{"compound": "monolayer MoTe2 with an adsorbed Sn_6 cluster", "system": "lowest-energy structure lying parallel to the surface", "method": "r2SCAN+rVV10", "remark": "the flat form isn't level", "minimum Sn–Sn distance within the cluster [Å]": 2.80, "nearest-neighbour distance to surface Te [Å]": 3.03, "cluster charge by Bader (QTAIM) partitioning [e]": 0.26, "net spin magnetisation of the cluster by Hirshfeld partitioning [μ_B]": 0.1, "adhesion energy relative to the free cluster frozen in its supported geometry (positive = bound) [eV]": 1.49}
{"compound": "4-atom tin cluster on oxygen-covered Mo(110) (1/2 monolayer, three-fold hollows, 2×1)", "system": "lowest-energy structure lying parallel to the surface", "method": "r2SCAN+rVV10", "minimum Sn–Sn distance within the cluster [Å]": 2.91, "nearest-neighbour distance to surface O [Å]": 2.15, "cluster charge by Bader (QTAIM) partitioning [e]": 1.45, "net spin magnetisation of the cluster by Hirshfeld partitioning [μ_B]": 0.0, "adhesion energy relative to the free cluster frozen in its supported geometry (positive = bound) [eV]": 7.49}